First-principles data

Compound & System & Theory & Remark & Result \\
\hline
R-3m Ba3V2O8(01-12) on Pbam PbZrO3(100) & - & r2SCAN+rVV10 with HSE06 band edges & - & valence offset (film less substrate) -1.35 eV; conduction offset (film less substrate) 0.46 eV \\
NiB(110) on top of monoclinic HfO$_{2}$(111) & - & r2SCAN+rVV10 & - & shortest distance across 1.88 Å; interface dipole 0.73 eV \\
TbTe(100) on top of PbSe(100) & - & r2SCAN+rVV10 & this method failed a lab check: work of separation & work of separation 0.87 J/m² \\
Fm-3m Al(100) on R-3m Ca2AsI(10-14) & - & r2SCAN+rVV10 & - & shortest distance across 2.77 Å; interface dipole 1.40 eV \\
YScO$_{3}$–K$_{0.5}$Na$_{0.5}$Ta$_{0.75}$Sb$_{0.25}$O$_{3}$ heterointerface, (001) orientation, at the in-plane lattice constant of GdScO$_{3}$ & - & a dielectric-dependent hybrid + SOC & this method failed a lab check: barrier for electrons & electron barrier from the first layer into the second -2.796 eV \\
I4/mcm Ta5Si3(110) on Fm-3m ZrN(100) & - & r2SCAN+rVV10 & - & work of separation 2.64 J/m²; shortest distance across 2.14 Å; contact potential 2.00 eV \\
Ag(001) on β-silicon nitride-structured Si$_{3}$N$_{4}$(0001) & - & r2SCAN+rVV10 & this method failed its lab check & work of separation 0.97 J/m²; work of adhesion (at most twice the metal's surface energy) 0.97 J/m²; contact angle 105 degrees \\
monolayer ZrS3 on TiN(110) & - & r2SCAN+rVV10 & the sheet didn't stay whole & unrelaxed work of separation 2.710 J/m²; spacing 2.319 Å; work function of the contact 3.055 eV; change of vacuum level on adding the sheet 1.943 eV \\
Pb(111) on Si-ended La2SiO5(010) (X1 oxyorthosilicate structure) & - & r2SCAN+rVV10 & this method failed a lab check: a work of adhesion's change between two substrates & work of separation 0.44 J/m²; work of adhesion (at most twice the metal's surface energy) 0.44 J/m²; contact angle 93 degrees \\
Hf$_{3}$Ba/amorphous Al$_{2}$O$_{3}$ & - & r2SCAN with HSE06 band edges & a learned potential made the glass; doubtful & hole barrier 5.043 eV \\
WC(10-10)/CuCrO$_{2}$(1-102) contact & - & r2SCAN+rVV10 with HSE06 band edges & this method failed a lab check: a barrier's change between two metals on one substrate & electron barrier 2.33 eV; hole barrier 0.93 eV \\
NbAu2 on β-Ga2O3(001) & - & r2SCAN with HSE06 band edges & this method failed its lab check & electron barrier 0.04 eV; hole barrier 4.14 eV \\
Pd substituting for Co at the type-B CoSi$_{2}$(111)/Si(111) interface & 1.95×10¹⁴ per cm² & HSE06 hybrid DFT & the contact is strongly strained; an idealized interface; the same calculation in r2SCAN failed its lab check & energy relative to the main interface site (in place of Co, in the second atomic layer of CoSi2) 0.00 eV; energy relative to the main interface site (in place of Co, in the interior of CoSi2) -0.62 eV \\
SrVO$_{3}$ on a 3C-SiC(110) substrate & - & r2SCAN meta-GGA & - & interface energy -0.51 J/m² \\
P63/mmc NiSb(10-11) on Pn-3m SiC2N4(110) & - & r2SCAN+rVV10 & - & shortest distance across 1.90 Å; interface dipole -1.13 eV \\
SrCuAs(0001)/BiF$_{3}$(100) heterostructure & - & r2SCAN+rVV10 with HSE06 band edges & - & valence offset (film less substrate) 4.19 eV \\
B in place of Ge or Si at the interface of Ge on Si(111) & 1.95×10¹⁴ per cm² & HSE06 hybrid DFT & - & segregation energy (from the interior of Si) -0.55 eV; segregation energy (from the interior of Ge) 0.12 eV; partition energy (inside Ge less inside Si) -0.68 eV \\
amorphous Ta$_{0.6}$Ti$_{0.4}$O$_{2.3}$ on top of GaAs & - & r2SCAN with hybrid band edges & a learned potential made the glass; this method failed its lab check & electron barrier 0.857 eV; hole barrier 3.214 eV \\
crystalline Nb$_{3}$ZrN$_{4}$/amorphous Al$_{2}$O$_{3}$, with 4.5 O/nm² at the interface & - & r2SCAN with HSE06 band edges & a learned potential made the glass; doubtful & hole barrier 3.493 eV \\
Fm-3m Co2MnSn(110) on F-43m BAs(110) & - & r2SCAN+rVV10 & this method failed a lab check: work of separation & work of separation 2.06 J/m² \\
crystalline Mo$_{3}$ScN$_{4}$/amorphous Al$_{2}$O$_{3}$, with 7 O/nm² at the interface & - & r2SCAN meta-GGA & a learned potential made the glass & work function of the parted electrode 5.155 eV \\
R-3m Ba3Nb2O8(0001) on Fm-3m PbS(100) & - & r2SCAN+rVV10 & - & work of separation 0.51 J/m²; shortest distance across 2.39 Å; interface dipole -2.17 eV \\
LaPb$_{3}$ on a c-BN(001) substrate & - & r2SCAN meta-GGA & - & interface energy 3.20 J/m² \\
Al$_{0.4375}$Ga$_{0.5625}$P–Al$_{0.5625}$Ga$_{0.4375}$P heterointerface, (001) orientation, at the in-plane lattice constant of GaP & - & HSE06 + SOC & - & electron barrier from the first layer into the second -0.079 eV; hole barrier from the first layer into the second 0.074 eV; theoretical first layer's gap 2.216 eV; theoretical second layer's gap 2.211 eV \\